Calculated properties

r2SCAN+rVV10 gives the PtTe$_{2}$–1L-ZrSe$_{2}$ interface an unrelaxed separation energy per unit area of 0.283 J/m², a vertical distance between the monolayer and the surface of 3.375 Å, a work function Φ of the contact of 4.412 eV and an E$_{vac}$(with sheet) − E$_{vac}$(without sheet) of 0.752 eV.
r2SCAN+rVV10 gives F-43m AlAs(111)B on F-43m AlP(111)A, fit 4 an interfacial work of separation of 2.98 J/m², a minimum film–substrate interatomic distance of 2.35 Å and a potential energy step across the interfacial dipole layer of 0.50 eV.
HSE06 + SOC gives the In$_{0.0625}$Al$_{0.25}$Ga$_{0.6875}$N/GaN heterojunction, coherently strained to (10−10)-oriented GaN (remark: this method failed a lab check: barrier for holes) a valence-band offset (In$_{0.0625}$Al$_{0.25}$Ga$_{0.6875}$N minus GaN) of -0.143 eV.
r2SCAN+rVV10 gives Fm-3m Au(111) with a Cm ScAl$_{3}$N$_{4}$(010) overlayer (remark: this method missed its lab check) a static dielectric constant ε$_{⊥}$ of the film perpendicular to its plane of 9.18.
r2SCAN+rVV10 gives P6$_{3}$/mmc Ti(0001) with a P6$_{3}$/m Si$_{3}$N$_{4}$(10-10) overlayer, which rearranged (remark: an idealized interface; this method failed its lab check) a clamped-ion interfacial 1/C of -1.7 m²/F and a ΔEOT (frozen ions) of -0.6 Å.
r2SCAN+rVV10 predicts that In(101) on LaB6(111) (calcium hexaboride structure) has an interfacial work of separation of 0.95 J/m², a W$_{ad}$ (capped at 2γ_metal) of 0.95 J/m², a θ$_{c}$ of 34 deg and an interface distance d$_{int}$ of 2.43 Å.
r2SCAN+rVV10 with HSE06 band edges predicts that Mo(110) bonded to delafossite-structured CuAlO$_{2}$(01−12) has an electron injection barrier of 1.96 eV.
r2SCAN+rVV10 with HSE06 band edges gives ZrSe$_{2}$/GaSe bilayer (remark: this method failed a lab check: barrier for holes) a valence-band offset (GaSe minus ZrSe$_{2}$) of -0.397 eV.